Computed values

crystal & space group & system & functional & remark & result \\
\hline
ordered Hf0.5Zr0.5N & P4/mmm & (001) biaxial strain, ε = +1% & MS2 & - & density of states within about 0.2 eV of the Fermi energy 0.302 states/eV per atom; Fermi velocity averaged over the Fermi surface 10.43 10⁵ m/s; ΔE vs. the undeformed cell 4.490 meV per atom; average in-plane normal stress (+ tensile, − compressive) 6.549 GPa \\
Sn4AuIn4Ag & C2 & (010) biaxial strain, ε = +2.4% & PBEsol & doubtful & density of states within about 0.2 eV of the Fermi energy 0.537 states/eV per atom; ΔE vs. the undeformed cell 3.636 meV per atom \\
ZrTi2NbN4 & P2/m & - & PBEsol & - & density of states within about 0.2 eV of the Fermi energy 0.412 states/eV per atom \\
TaBiBa2O6 & P4/mmm & - & revTPSS & - & density of states within about 0.2 eV of the Fermi energy 0.106 states/eV per atom \\